{"formula": "wurtzite zinc oxide", "case": "pair made of Cu substituting for Zn and a Zn-site vacancy, charge -2, spin 1/2, about Cs symmetry, nucleus: Zn with 4 O at 1.88 to 2.01 Å, 3.16 Å from the atom with the most spin, mean of 2 alike", "xc": "hybrid DFT (HSE06)", "⁶⁷Zn electric quadrupole coupling e²qQ/h [MHz]": -16.6, "nuclear quadrupole coupling asymmetry η": 0.29, "Voronoi atomic spin population ρ [electrons]": 0.002, "N_s↑ − N_s↓ in the atom's PAW sphere [electrons]": -0.001, "local p-channel spin population (PAW-sphere projection) [electrons]": -0.001, "d-projected spin magnetization within the atom's PAW sphere [electrons]": 0.002}